Compound & Symmetry & Functional & Result \\
\hline
Ta3CP & Cmcm & r²SCAN & Ta 5d partial density of states at the Fermi level per eV per Ta atom 0.64; C 2p partial density of states at the Fermi level per eV per C atom 0.14; P 3p partial density of states at the Fermi level per eV per P atom 0.12 \\
MgCrF$_{5}$ & P2$_{1}$/c & r2SCAN+U & d$_{NN}$(Cr–F) 1.86 angstrom; d$_{NN}$(Mg–F) 1.92 angstrom \\
BiHfTe & R$\bar{3}$m & r2SCAN+rVV10 & unscreened Drude plasma frequency ħω_p 4.13 eV; minimum unscreened plasma energy over polarizations 1.89 eV; lowest plasmon energy 17.01 eV; localized surface plasmon resonance quality factor −ε$_{1}$/ε$_{2}$ at 633 nm 0.13; solar absorptance of an opaque sample 47 %; visible transmittance T$_{vis}$ at a film thickness of 10 nm 35 % \\
Li2MoO3(TeO3) & P21/c & r²SCAN & elastic constant C$_{46}$ -0.4 GPa \\